interface model of orthorhombic Hf0.5Zr0.5O2(100) on a-SiO2, O atom (bonded to 2 Hf at 2.09 to 2.10 Å and 1 Zr at 2.21 Å; 2.5 Å from the defect's centre; 5.5 Å into the orthorhombic Hf0.5Zr0.5O2 from the interface) at an O vacancy (charge +2; 3.0 Å into the orthorhombic Hf0.5Zr0.5O2 from the interface) in a stack | r²SCAN ΔSCF on HSE06 geometries (remark: atoms' shifts narrowly missed their lab check; one small model of the interface; the alloy is an ordered stand-in) | O 1s core-level shift (CLS) referenced to the same atom in the defect-free cell: 0.57 eV
a-InGaZnO4 (cooling rate 3 K/ps), O atom (neighbours Ga at 1.86 Å (which has 5 O), In at 2.10 Å (5 O), In at 2.10 Å (5 O); 2.57 Å from the defect) at an O vacancy (charge 0; the missing O was bonded to 3 In and 1 Zn; nearest metals In at 1.4 Å, In at 2.0 Å, In at 2.7 Å, Zn at 2.7 Å and Ga at 3.1 Å) | LAK ΔSCF on r²SCAN geometries (remark: not checked against measurements; a learned potential made the glass; it may ionize in a larger cell) | O 1s core-level shift (CLS) from the mean O binding energy in the pristine film: -0.50 eV
In-Ga-Zn oxide (amorphous, 1:1:2 metal atomic ratio), O atom (neighbours Zn at 1.83 Å (which has 3 O), Ga at 1.85 Å (4 O), Zn at 1.95 Å (5 O); 3.48 Å from the defect) at an O vacancy (charge +2; the missing O was bonded to 1 Ga and 2 Zn; nearest metals Zn at 2.4 Å, Zn at 2.5 Å, Ga at 3.0 Å, Zn at 3.6 Å and Zn at 3.6 Å) | HSE06 ΔSCF on r²SCAN geometries (remark: not checked against measurements; a learned potential made the glass; without the cell's charged background, about 0.2 eV higher per unit of positive charge) | O 1s core-level shift (CLS) from the mean O binding energy in the pristine film: -0.10 eV
adsorbate-free Mo(110), O atom (bonded to H, and to 3 Mo of the surface) of intact adsorbed OH, coverage 0.89 per nm² | RPBE ΔSCF on r²SCAN+rVV10 geometries (remark: not checked against measurements) | EB(O 1s) + Φ(adsorbate-free surface) − EB(O 1s of O bonded to 2 H in gas-phase H2O): -3.10 eV